Computed values

HgIn2Bi in Fm-3m
functional: r²SCAN+rVV10
electrons per atom (filled shells, Hg 5d): 9.9
band centre from the Fermi level (filled shells, Hg 5d): -7.34 eV
electrons per atom (filled shells, In 5s): 1.6
band centre from the Fermi level (filled shells, In 5s): -4.48 eV
electrons per atom (filled shells, In 5p): 1.7
electrons per atom (filled shells, Bi 6s): 1.8

Y3NiSn5 in P-62m
functional: r2SCAN
absorption of a small sphere in water (400 to 700 nm): 14 μm²/μm³
absorption of a small sphere in water (700 to 1350 nm): 5.3 μm²/μm³

InZr$_{2}$S in R3m
functional: r2SCAN
mean interband ε2 from 800 to 2500 nm: 30

IO2 in P21/c
functional: r²SCAN+rVV10
nearest neighbours (I–O): 1.79 Å

Na2Ca(SO4)2 in C2/c
functional: HSE06
calculated least direct gap: 7.75 eV
calculated band gap with spin-orbit coupling: 7.61 eV

AlGa$_{4}$Au$_{3}$Y$_{2}$ in P$\bar{4}$m2
functional: r2SCAN
remark: metallic, and in good metals electrons carry most of the heat
bulk over shear modulus: 2.80
longitudinal sound speed: 4.12 km/s
transverse sound speed: 2.02 km/s
mean sound speed: 2.27 km/s
Debye temperature: 253 K
minimum lattice thermal conductivity: 0.63 W/(m K)

ZnNbHf$_{2}$ in P4/mmm
functional: r2SCAN
field gradient Vzz (Hf): 6.06 ×10²¹ V/m²
field gradient's asymmetry (Hf): 0.45
quadrupole coupling size (Hf): 494 MHz
highest NQR line (Hf): 104 MHz
field gradient Vzz (Nb): -4.13 ×10²¹ V/m²
field gradient's asymmetry (Nb): 0.00

Cs2HgWCl6 in R-3m
functional: r²SCAN+U+rVV10
volume: 36.0 Å³ per atom

Y$_{5}$CaTe$_{6}$ in C2/m
functional: r²SCAN+rVV10
mean Bader charge (Ca): 1.39 e
mean Bader charge (Y): 1.64 e
mean Bader charge (Te): -1.60 e

GeV$_{4}$Te$_{4}$S$_{4}$ in F$\bar{4}$3m
functional: r2SCAN
bulk modulus: 40 GPa

Ni3Co2Sb(PO4)6 in P1
functional: r²SCAN+U
net magnetic moment: 0.03 μB per atom

Ti6NbCo5 in Immm
functional: r2SCAN
mean Bader basin volume (Ti): 10.3 Å³
mean Bader basin volume (Nb): 18.9 Å³
mean Bader basin volume (Co): 17.2 Å³

GaTi$_{6}$As$_{2}$ in P$\bar{6}$2m
functional: r2SCAN
volume: 16.1 Å³ per atom

SnAu$_{4}$Sr$_{5}$ in P4/mmm
functional: r2SCAN
electrons per atom (filled shells, Au 5d): 9.9
band centre from the Fermi level (filled shells, Au 5d): -4.61 eV
electrons per atom (filled shells, Sn 5s): 1.8
band centre from the Fermi level (filled shells, Sn 5s): -6.89 eV
electrons per atom (filled shells, Sn 5p): 3.5
band centre from the Fermi level (filled shells, Sn 5p): -1.53 eV

MgInGaS4 in Imma
functional: r2SCAN
bulk over shear modulus: 2.10
longitudinal sound speed: 5.81 km/s
transverse sound speed: 3.13 km/s
mean sound speed: 3.50 km/s
Debye temperature: 380 K
minimum lattice thermal conductivity: 0.90 W/(m K)

AlAg$_{2}$Ba$_{6}$ in Fmmm
functional: r²SCAN+rVV10
states at the Fermi level: 0.92 per eV per atom

SnZnNi in F$\bar{4}$3m
functional: r2SCAN
electrons per atom (filled shells, Ni 3d): 9.0
band centre from the Fermi level (filled shells, Ni 3d): -1.93 eV
electrons per atom (filled shells, Zn 3d): 10
band centre from the Fermi level (filled shells, Zn 3d): -7.33 eV
electrons per atom (filled shells, Sn 5s): 1.6
band centre from the Fermi level (filled shells, Sn 5s): -7.66 eV

Ba2SrIn in P4mm
functional: r2SCAN
shear modulus: 9.9 GPa
Young's modulus: 24.3 GPa
Poisson ratio: 0.22
density: 3.97 g/cm³
hydrostatic bulk modulus: 14.6 GPa
universal anisotropy index: 0.02

Rb$_{6}$H$_{5}$I in C2/m
functional: r²SCAN+rVV10 shifted to the HSE06 gap
onset of direct absorption at 1 per μm: 4.52 eV
calculated onset above band gap: 0.04 eV
onset of direct absorption at 10 per μm: 4.58 eV
direct absorption at 589 nm: 0.00 per μm
efficiency of an ideal solar cell 0.5 μm thick by direct absorption: 0.0 %

BaAu4Al8Ge in P4mm
functional: r2SCAN
mean Bader basin volume (Ba): 24.8 Å³
mean Bader basin volume (Au): 37.4 Å³
mean Bader basin volume (Al): 8.6 Å³
mean Bader basin volume (Ge): 30.4 Å³

ZnNi$_{16}$La$_{2}$ in R3m
functional: r2SCAN
nearest neighbours (Ni–Zn): 2.34 Å
nearest neighbours (Ni–Ni): 2.37 Å
nearest neighbours (La–Ni): 2.92 Å

Re$_{2}$TiBa$_{4}$O$_{12}$ in R$\bar{3}$m
functional: r²SCAN+U
formation energy: -2.81 eV per atom

SnSrBa$_{2}$O in Imma
functional: HSE06
calculated band gap with spin-orbit coupling: 0.00 eV

ZrDy$_{2}$S$_{5}$ in Pnma
functional: r2SCAN
elastic constant (C44): 53.1 GPa
elastic constant (C55): 52.7 GPa
elastic constant (C66): 49.8 GPa

RuAg$_{2}$Cl$_{6}$ in P$\bar{1}$
functional: r²SCAN+rVV10
electron mass (at 11° from [10−1]): 1.4 m_e
electron mass (at 6° from b): 2.5 m_e
electron mass (at 2° from [1−11]): 3.8 m_e

AlFeSr$_{2}$O$_{6}$ in Fm$\bar{3}$m
functional: r²SCAN+U
reflectance (450 nm): 29 %
reflectance (550 nm): 34 %
reflectance (633 nm): 39 %
reflectance (650 nm): 39 %

InBa in Cmmm
functional: r2SCAN
resistivity times mean free path along worst axis: 55.5 ×10⁻¹⁶ Ω m²

HgMnIO6 in C2
functional: r2SCAN
states at the Fermi level per eV per atom of its element (Hg 5d): 0.007
states at the Fermi level per eV per atom of its element (Mn 3d): 0.40
states at the Fermi level per eV per atom of its element (I 5p): 0.010
states at the Fermi level per eV per atom of its element (O 2p): 0.058

Sn$_{6}$Ru$_{4}$Sr in I$\bar{4}$2m
functional: r2SCAN
permittivity at 633 nm (ε1): 14
permittivity at 633 nm (ε2): 13

RhSc$_{2}$ in Fd$\bar{3}$m
functional: r2SCAN
absorption of a small sphere in water (400 to 700 nm): 14 μm²/μm³
absorption of a small sphere in water (700 to 1350 nm): 4.9 μm²/μm³

RhCa$_{2}$Si$_{3}$ in Fmmm
functional: r2SCAN
mean Bader charge (Ca): 1.42 e
mean Bader charge (Rh): -1.49 e
mean Bader charge (Si): -0.45 e

TiZnSn in Amm2
functional: r2SCAN
electrons per atom (filled shells, Sn 5p): 3.3
band centre from the Fermi level (filled shells, Sn 5p): -3.68 eV